Simulation summary

At the r²SCAN+D3(BJ) level, TiSnPt2Se8 (space group P3m1) shows an electronic DOS in a window of about ±0.4 eV centered on the Fermi energy of 0.189 states/eV per atom. According to DFT-LDA, the (11-20) face of MgCd3STe3 (space group R3m) (6.7 Å film) has an ionization energy of 5.61 eV. According to DFT (PBEsol), Rb2PdF5 (space group P4/mmm) has an electronic DOS in a window of about ±0.4 eV centered on the Fermi energy of 0.081 states/eV per atom. According to DFT (PBEsol), the (110) face of BaAs2Te2Se6 (space group P-1) (13.0 Å film) has an ionization energy of 4.83 eV. According to r2SCAN meta-GGA, Ag2Pd4Al (space group P1) has a ρ of 10.32 g/cm^3, a mean NN distance of 2.712 Å, a lattice parameter a of 4.767 Å, a b-axis length of 4.848 Å, a unit-cell edge length c of 4.877 Å and a mean bond length at the Ag site for 12-fold coordination of 2.799 Å. According to HSE06 hybrid DFT, CoCu2Al (space group R3m) has a net spin moment of 0.46 μB/atom. According to vdW-DF, a (100) slab of Mg2TaN3 (about 10 Å thick ({11-20} on the underlying hexagonal axes), with Zn for the outermost Mg) has an ionization energy of 5.84 eV. At the HISS level, the (110) surface of MgC2 (space group P42/mnm) (11.1 Å film) shows an electron affinity (EA) of 3.32 eV.